DFT results

Calculations on Ca incorporated on the Al sublattice in ordered In0.25Al0.75P [P-43m, No. 215] (chemically ordered alloy, growth conditions giving the lowest formation energy, Δμ(Ca) = -2.4 eV, Δμ(Al) = -1.25 eV with respect to elemental Ca and Al) with r²SCAN with HSE06 band edges (remark: not converged with the cell's size; the defect may not keep this charge in a larger cell; not checked against measurements) yield a formation energy (charge +1, Fermi level at VBM) of 3.04 eV.

Calculations on XeF2 adsorbed on fluorinated anatase TiO2(101), with 5.2 terminal F and 5.2 bridging F per nm² (coverage 0.86 per nm², intact) with ωB97M-V//r²SCAN+rVV10 (remark: not checked against measurements) yield an adsorption energy, defined as E(adsorbate/surface) − E(surface) − E(free adsorbate) of -0.36 eV.

With HSE06 on r²SCAN geometries, we obtain for a Zn atom (bonded to 4 O; 2.89 Å from the defect) at an O vacancy with one H 4.2 Å away (charge -1; as H on metal; the missing O was bonded to 1 Ga and 3 Zn; the metals nearest to the vacant site are Zn at 1.4 Å, Zn at 1.4 Å, Zn at 1.6 Å, Zn at 3.4 Å and Zn at 3.4 Å) in a-InGaZnO (In:Ga:Zn = 1:3:6) (remark: such values missed their lab check; a learned potential made the glass; metals trap two of the electrons, and in HSE06 such forms are almost never as stable as charge +1; the sign means little, as η is near 1) a ⁶⁷Zn NMR quadrupolar coupling parameter C_Q of 36.2 MHz.

With r²SCAN-D4//ωB97X-D3(BJ), we obtain for the gas-phase protolysis NbH3Cp2 + HCOOH → NbH2(HCOO)Cp2 + H2 (remark: the same calculation in ωB97M-V missed its lab check on activation energies) a ΔH‡ (298 K, singlet path, vs. separated reactants) of 80.8 kJ/mol.

Calculations on the reaction SiH2(NHtBu)2 → SiH2(NHtBu)* + NHtBu* (dissociative adsorption) on TiN(100) surface without adsorbates (periodic surface cell, 1.16 nm²) with rev-vdW-DF2//r²SCAN+rVV10 (remark: not checked against measurements; its electronic state is in doubt) yield a binding energy before reaction (negative if bound) of -2.15 eV, an E_rxn (product vs. separated reactants) of -1.01 eV and a product energy referenced to the separated reactants, at the energetically preferred site found of -1.11 eV.

Calculations on the elementary step cyclo[CH2CH2CH2CH2CHCH]* → cyclo[CH2CH2CH2CHCHCH]* + H* on the Pt(111) surface with rev-vdW-DF2 (remark: this method missed its lab check) yield an activation energy (Ea) relative to the adsorbed reactant state of 0.55 eV and an ETS − E(gas-phase reactant) of -0.95 eV.

With r2SCAN, we obtain for an O atom (bonded to 1 In and 2 Ga; 2.78 Å from the defect) at interstitial H (charge -1; as H on metal; nearest metals Ga at 1.5 Å, Ga at 2.3 Å, Ga at 2.9 Å, Ga at 3.3 Å and In at 3.4 Å) in amorphous indium gallium oxide with an atomic In:Ga ratio of 1:5 (remark: not checked against measurements; a learned potential made the glass; usually not the lowest form at this charge; without the cell's charged background, about 0.2 eV higher per unit of positive charge; with the core hole its sign may differ) an initial-state chemical shift of the O 1s binding energy from its mean in the defect-free film of -0.51 eV and an O 1s binding energy shift in the initial-state approximation, relative to the same atom without the defect of 0.03 eV.

Calculations on a Zn atom (with a share of the trapped electrons; neighbours O at 1.96, 1.99 and 2.02 Å; nearest metal Zn at 2.49 Å; 4.01 Å from the defect) at interstitial H (charge -1; as a hydroxyl; nearest metals Zn at 2.5 Å, Zn at 2.6 Å, Zn at 2.6 Å, In at 2.7 Å and In at 2.7 Å) in amorphous In-Zn oxide (In:Zn = 1:2) with LAK on r²SCAN geometries (remark: such values missed their lab check; a learned potential made the glass; it may ionize in a larger cell; metals trap two of the electrons, and in HSE06 such forms are almost never as stable as charge +1; includes a lasting rearrangement of the glass) yield a ⁶⁷Zn NMR quadrupolar coupling parameter C_Q of -14.3 MHz and an asymmetry parameter of the nuclear quadrupole interaction of 0.75.

Calculations on the gas-phase dissociative ionization e⁻ + LaCl2(OEt) → LaCl2 + OEt⁺ (rearranged) + 2 e⁻ with ωB97M-V//ωB97X-D3(BJ) (remark: not checked against measurements) yield a thermodynamic threshold (T = 0 K) of 11.30 eV.

With r²SCAN ΔSCF on r²SCAN+rVV10 geometries, we obtain for a surface Al atom (bonded to 5 O; 3.0 Å below the adsorbate-free surface's top heavy atom) beside reacted ZnEt2 (split into C2H5Zn (on O) and C2H5 (on Al)) on bare a-Al2O3 (coverage = 0.90/nm2) (remark: its lab check passed, but had no case like this; one small patch, and a learned potential made the glass; other products may be lower) an Al 2p3/2 binding energy shift relative to the substrate peak of 0.01 eV, an initial-state term of ΔEB(Al 2p3/2) relative to the substrate line of 0.01 eV and a final-state component of the Al 2p3/2 CLS (referenced to the substrate line) of 0.00 eV.

Calculations on the gas-phase oxidative addition TaHCp2 + H2O → TaH2Cp2(OH) with PBE0-D3(BJ)//ωB97X-D3(BJ) (remark: the same calculation in ωB97M-V missed its lab check on transition metals' reaction enthalpies; strong spin-orbit coupling is left out; the path may end in a higher isomer of the product) yield an enthalpy of reaction at 298 K of -120.2 kJ/mol.

With rev-vdW-DF2, we obtain for SiH3Cl* scission to SiH3* + Cl* over Ni-terminated δ-phase Ni2Si (100) (lattice axes b < a < c) carrying 2.9 preadsorbed CH2CHCH2 per nm² (cell cross-section 1.05 nm^2) (remark: this method missed its lab check on clean surfaces' barriers; the barrier may be too high, as the path starts above the reactants' lowest state; the layer rearranges into a higher form than its reference, and a lower one may exist; the barrier may be too low, as DFT didn't follow the whole path) an ETS − E(gas-phase reactant) of -0.21 eV and a ΔETS relative to the clean surface (gas-phase reference for both) of 1.02 eV.